Computed values

With harmonic transition-state theory on optB88-vdW//rev-vdW-DF2, we obtain for the reaction NH3* + O* → NH2* + OH* on Rh(211) (remark: the same calculation in rev-vdW-DF2 missed its lab check on barriers; a lower minimum lies just before the saddle) a log10 of the forward rate constant in s⁻¹ (200 °C, per site at unit coverages) of 4.9, a log10 of the forward rate constant in s⁻¹ (300 °C, per site at unit coverages) of 6.1 and a log10 of the forward rate constant in s⁻¹ (400 °C, per site at unit coverages) of 7.0. Calculations on the elementary step SiCl2F* → SiCl2* + F* at the Co/Si-terminated (100) surface of CoSi with harmonic transition-state theory on optB88-vdW//rev-vdW-DF2 (remark: the same calculation in rev-vdW-DF2 missed its lab check on barriers) yield a log10 of the forward rate constant in s⁻¹ (200 °C) of 7.3, a log10 of the forward rate constant in s⁻¹ (300 °C) of 8.5, a log10 of the forward rate constant in s⁻¹ (400 °C) of 9.3 and a log10 of the backward rate constant in s⁻¹ (300 °C, per site at unit coverages) of 13.1.